orthorhombic Ti$_2$BiSb$_3$ in Fmm2 was studied in BEEF-vdW, where its density of states within about 0.4 eV of the Fermi energy equals 0.523 states/eV per atom.

rhombohedral Be$_2$Cd$_3$S$_3$Se$_2$ in R3m was studied in OFR2, where its electron effective mass equals 0.17 m_e.

orthorhombic LaTaN$_2$O in Fmm2 was studied in HSE06, where its E$_f$ equals -2.05 eV/atom.

YAP (yttrium orthoaluminate) (under uniaxial strain of +2.4% in the [100] direction) was studied in DD-r2SCANH, where its computed bandgap equals 8.64 eV.

hexagonal Ti$_6$InBi in P-6m2 was studied in SCAN (remark: doubtful: it includes the strain energy of another functional's geometry), where its formation energy referenced to the P63/mmc phases of Ti$_3$In and Ti$_3$Bi equals -11.74 meV atom⁻¹.

SnSiC in Cm (on the lattice of GeSiC) was studied in MACE-MPA-0 (machine-learned potential) (remark: doubtful: it relaxed to a cell whose proportions differ from the given one's by over 8%), where its lowest Γ-point phonon frequency excluding acoustic modes (imaginary reported as negative) equals 47.72 cm⁻¹.

Nb2Cr in I4/mcm was studied in r²SCAN, where its lowest Γ-point phonon frequency excluding acoustic modes (imaginary reported as negative) equals -90.45 cm⁻¹.

monoclinic CaGaH$_5$ in P2$_1$ (+2% equibiaxial strain in (001)) was studied in HSE06 (remark: without LO-TO splitting), where its top zone-centre optical mode equals 1944 cm⁻¹.